First-principles data

## reaction Ir(MeCp)* + O* → Ir* + cyclo[C(CH3)(O)CHCHCHCH]* on Ir(211)
rev-vdW-DF2 results
remark: the saddle is only one stage's, and another may be higher; the barrier may be too low, as DFT didn't follow the whole path; DFT didn't follow the whole path
dTS(Ir-C), breaking bond: 2.77 angstrom
length of the forming C-O bond in the transition state: 1.43 angstrom
imaginary frequency of the transition state (magnitude, rigid slab): 54 cm^-1
Q_ads^TS (Bader, net): -0.48 e
ZPE correction to the forward barrier: -0.03 eV